DFT results

DFT-PBE predicts that CoNi$_2$Cu in P2/m (-0.8% strain applied along the [010] axis) has a density of states within about 0.2 eV of the Fermi energy of 1.273 states/eV per atom, a mean Fermi velocity ⟨v$_F$⟩ of 2.449 10⁵ m/s, a spin polarisation near the Fermi level of -71.54 % and a largest single-site spin moment (m$_{max}$) of 1.675 μ_B. DFT-PBEsol predicts that anti-NiAs-type NbN (starting from the NiAs-type structure) has a density of states within about 0.2 eV of the Fermi energy of 0.304 states/eV per atom and a mean Fermi velocity ⟨v$_F$⟩ of 4.644 10⁵ m/s. DFT-PBEsol predicts that CoAuCu in P3m1 (pressure: 5 GPa) has a density of states within about 0.2 eV of the Fermi energy of 0.927 states/eV per atom and a largest single-site spin moment (m$_{max}$) of 1.673 μ_B. DFT-PBE predicts that CoNi3Ge2Si2 in Pm (+3% biaxial strain in the (001) plane) has a density of states within about 0.2 eV of the Fermi energy of 0.317 states/eV per atom. PBE+D3(BJ) gives VPtTe$_4$ in C2/m (-2.25% strain applied along the [001] axis) a density of states within about 0.2 eV of the Fermi energy of 0.581 states/eV per atom, a spin polarisation near the Fermi level of 45.65 %, a largest single-site spin moment (m$_{max}$) of 1.460 μ_B, an energy relative to the unstrained structure of 2.220 meV atom⁻¹ and a σ$_{uniaxial}$ (tensile > 0) of -1.159 GPa. LAK predicts that orthorhombic NiGe has a density of states within about 0.2 eV of the Fermi energy of 0.251 states/eV per atom. DFT-PBEsol predicts that ordered Sn$_{0.375}$Ge$_{0.625}$ in Pm ((001) biaxial strain, ε = +1%) has a density of states within about 0.2 eV of the Fermi energy of 0.124 states/eV per atom, an energy relative to the unstrained structure of 1.631 meV atom⁻¹ and an average in-plane stress (σ$_{xx}$ + σ$_{yy}$)/2 (tensile > 0) of 1.058 GPa. DFT (LDA) gives FeSi in P6$_3$/mmc a density of states within about 0.2 eV of the Fermi energy of 1.256 states/eV per atom, a mean Fermi velocity ⟨v$_F$⟩ of 2.316 10⁵ m/s, a spin polarisation near the Fermi level of -50.22 % and a largest single-site spin moment (m$_{max}$) of 1.276 μ_B. DFT-PBE predicts that ordered W$_{0.8}$Mo$_{0.2}$N in Cm (+2% strain along the [100] axis, no transverse cell relaxation) has a density of states within about 0.2 eV of the Fermi energy of 0.557 states/eV per atom, an energy relative to the unstrained structure of 7.381 meV atom⁻¹ and a σ$_{uniaxial}$ (tensile > 0) of 11.42 GPa. optB88-vdW gives ordered TiSi$_{0.5}$Ge$_{0.5}$ in P$\bar{6}$m2 ((0001) biaxial strain, ε = -1.6%) (remark: doubtful) a density of states within about 0.2 eV of the Fermi energy of 0.462 states/eV per atom. DFT-PBEsol predicts that NiCuZn$_2$ in Pmmm ((010) biaxial strain, ε = +1.2%) has a density of states within about 0.2 eV of the Fermi energy of 0.411 states/eV per atom and a mean Fermi velocity ⟨v$_F$⟩ of 6.624 10⁵ m/s. DFT-PBEsol predicts that TlO$_4$F in F$\bar{4}$3m has a density of states within about 0.2 eV of the Fermi energy of 2.305 states/eV per atom. DFT (LDA) predicts that FeCo$_2$Pt in Pmm2 has a density of states within about 0.2 eV of the Fermi energy of 0.991 states/eV per atom, a spin polarisation near the Fermi level of -43.19 % and a largest single-site spin moment (m$_{max}$) of 2.606 μ_B. DFT-PBEsol predicts that AuSbTe$_2$ in R3m has a density of states within about 0.2 eV of the Fermi energy of 0.573 states/eV per atom and a mean Fermi velocity ⟨v$_F$⟩ of 8.671 10⁵ m/s. PBE+D3(BJ) predicts that AlB$_3$N$_3$P in P3m1 has a density of states within about 0.2 eV of the Fermi energy of 0.094 states/eV per atom. optB88-vdW gives fcc Ti ((110) biaxial strain, ε = -3%) a density of states within about 0.2 eV of the Fermi energy of 1.657 states/eV per atom, a mean Fermi velocity ⟨v$_F$⟩ of 3.565 10⁵ m/s and an average in-plane stress (σ$_{xx}$ + σ$_{yy}$)/2 (tensile > 0) of -5.248 GPa. DFT-PBEsol predicts that Cu6AlGe in Pmm2 (-2% biaxial strain in the (100) plane) has a density of states within about 0.2 eV of the Fermi energy of 0.275 states/eV per atom, an energy relative to the unstrained structure of 8.824 meV atom⁻¹ and an average in-plane stress (σ$_{xx}$ + σ$_{yy}$)/2 (tensile > 0) of -6.276 GPa. DFT-PBEsol gives MnFePtNi$_5$ in Immm (+2% strain along the [001] axis, no transverse cell relaxation) a density of states within about 0.2 eV of the Fermi energy of 0.790 states/eV per atom, a spin polarisation near the Fermi level of -34.31 %, a largest single-site spin moment (m$_{max}$) of 3.284 μ_B, an energy relative to the unstrained structure of 4.045 meV atom⁻¹ and a σ$_{uniaxial}$ (tensile > 0) of 5.876 GPa. DFT-PBEsol predicts that Heusler MnFe2Al in Fm-3m (+0.8% uniaxial strain along [110]) (remark: not the ground state; doubtful) has a density of states within about 0.2 eV of the Fermi energy of 0.452 states/eV per atom and a spin polarisation near the Fermi level of 82.11 %. DFT-PBE predicts that NaMoN3 in Pm-3m (remark: doubtful) has a density of states within about 0.2 eV of the Fermi energy of 0.633 states/eV per atom. DFT-r2SCAN gives CoVSe$_4$ in Cmmm (pressure: 5 GPa) a density of states within about 0.2 eV of the Fermi energy of 0.601 states/eV per atom. revPBE predicts that TiZr$_2$WSi$_4$ in Pmm2 has a density of states within about 0.2 eV of the Fermi energy of 0.454 states/eV per atom. DFT-PBEsol predicts that perovskite-type YRh$_3$B ((110) biaxial strain, ε = +4.5%) has a density of states within about 0.2 eV of the Fermi energy of 0.717 states/eV per atom, an energy relative to the unstrained structure of 56.71 meV atom⁻¹ and an average in-plane stress (σ$_{xx}$ + σ$_{yy}$)/2 (tensile > 0) of 13.39 GPa. PBE+D3(BJ) gives GeSSe in P3m1 a density of states within about 0.2 eV of the Fermi energy of 0.208 states/eV per atom. DFT-PBEsol gives Co3Cu in P-3m1 (-0.75% biaxial strain in the (11-20) plane) a density of states within about 0.2 eV of the Fermi energy of 0.767 states/eV per atom, a spin polarisation near the Fermi level of -56.42 %, a largest single-site spin moment (m$_{max}$) of 1.559 μ_B, an energy relative to the unstrained structure of 1.546 meV atom⁻¹ and an average in-plane stress (σ$_{xx}$ + σ$_{yy}$)/2 (tensile > 0) of -3.030 GPa. DFT-PBEsol gives Ta$_2$WMo$_2$ in Fmmm (+1.6% strain along the [001] axis, no transverse cell relaxation) a density of states within about 0.2 eV of the Fermi energy of 0.562 states/eV per atom, an energy relative to the unstrained structure of 4.808 meV atom⁻¹ and a σ$_{uniaxial}$ (tensile > 0) of 6.000 GPa. r2SCAN+rVV10 predicts that Hg$_2$Sb$_2$Te$_5$ in P$\bar{3}$m1 ((0001) biaxial strain, ε = +2%) (remark: doubtful) has a density of states within about 0.2 eV of the Fermi energy of 0.188 states/eV per atom. DFT-PBEsol gives ZrNi$_4$Pd in F$\bar{4}$3m a density of states within about 0.2 eV of the Fermi energy of 1.042 states/eV per atom. DFT-PBEsol predicts that PdSn in Pnma (+1% biaxial strain in the (010) plane) has a density of states within about 0.2 eV of the Fermi energy of 0.241 states/eV per atom, an energy relative to the unstrained structure of 0.886 meV atom⁻¹ and an average in-plane stress (σ$_{xx}$ + σ$_{yy}$)/2 (tensile > 0) of 0.553 GPa. DFT-r2SCAN gives merenskyite (PdTe$_2$) a density of states within about 0.2 eV of the Fermi energy of 0.475 states/eV per atom. PBE+D3(BJ) gives VPtSSe$_3$ in P3m1 a density of states within about 0.2 eV of the Fermi energy of 0.460 states/eV per atom, a spin polarisation near the Fermi level of 76.56 % and a largest single-site spin moment (m$_{max}$) of 1.265 μ_B. DFT-PBEsol gives ZnAl2 in P-3m1 (remark: doubtful: the k-mesh, or the interpolation on it, may be too coarse) a density of states within about 0.2 eV of the Fermi energy of 0.364 states/eV per atom.